Computed values

MoCoCu2 (space group Amm2) was studied in SevenNet-0 (machine-learned potential), where its lowest zone-center optical phonon frequency (negative if imaginary) equals 76.74 cm⁻¹.

Within MACE-MPA-0 (machine-learned potential), rutile-type FeF₂ (+3.38% shear strain between [110] and [001]) is found to have a lowest zone-center optical phonon frequency (negative if imaginary) of 71.35 cm⁻¹.

pyrochlore In₂Ge₂O₇ (at 4.5 GPa) was studied in PBEsol, where its lowest zone-center optical phonon frequency (negative if imaginary) equals 66.28 cm⁻¹, its relative permittivity ε_r (electronic contribution, averaged over directions) equals 4.646, its long-wavelength index of refraction (isotropic average) equals 2.156 and its extraordinary minus ordinary refractive index equals 0.000.

Within PET-MAD-S 1.6 (machine-learned potential), PbGeSi₄ (space group P3m1, no. 156) is found to have a lowest zone-center optical phonon frequency (negative if imaginary) of 50.50 cm⁻¹.

Within PBEsol, wurtzite Si₀.₅Ge₀.₅ (space group P6₃mc, no. 186) (+1.2% uniaxial strain along [11-20]) is found to have a lowest zone-center optical phonon frequency (negative if imaginary) of 64.67 cm⁻¹.

AgSn₂ intermetallic (space group Fm-3m, no. 225) (on the lattice of IrSn2) was studied in PBEsol, where its lowest zone-center optical phonon frequency (negative if imaginary) equals 140.1 cm⁻¹.

Within MACE-MPA-0 (machine-learned potential), the gallium titanium aluminum oxide Ga₃Ti₂AlO₉ (space group P-3m1, no. 164) is found to have a lowest zone-center optical phonon frequency (negative if imaginary) of -260.1 cm⁻¹.

Within PET-MAD-S 1.6 (machine-learned potential), ordered HgS₀.₈Se₀.₂ (space group R3m, no. 160) is found to have a lowest zone-center optical phonon frequency (negative if imaginary) of 16.35 cm⁻¹.

Within PET-OMat-S (machine-learned potential), the barium tantalum indium silicide BaTaInSi₂ (space group Cmmm, no. 65) is found to have a lowest zone-center optical phonon frequency (negative if imaginary) of -38.65 cm⁻¹.

LiZrNbAu (space group Pmm2) was studied in SevenNet-l3i5 (machine-learned potential), where its lowest zone-center optical phonon frequency (negative if imaginary) equals 15.98 cm⁻¹.

Within PET-OMAD-S+D3(BJ) (machine-learned potential), 2H-CuInO2 (space group P63/mmc) (+3.6% biaxial strain in the (0001) plane, other dimensions held) is found to have a lowest zone-center optical phonon frequency (negative if imaginary) of 34.88 cm⁻¹.

cubic MoO₃ (on the lattice of ReO3) was studied in r2SCAN, where its lowest zone-center optical phonon frequency (negative if imaginary) equals -445.2 cm⁻¹.